Computed values

crystal  symmetry  system  theory  donor ionisation energy E$_C$ − E$_D$ calculated with DD-RSH-CAM [eV]  DD-RSH-CAM acceptor transition level of the defect relative to the valence band maximum [eV]  distance of the deepest charge transition level from the closer band edge, calculated with DD-RSH-CAM [eV]
ordered Mg$_{0.25}$Zn$_{0.75}$S  P$\bar{4}$3m, cubic  $\mathrm{Li_{Zn}}$  the study of a defect in DD-RSH-CAM (with r²SCAN's lattice and size correction)  3.43  0.92  0.92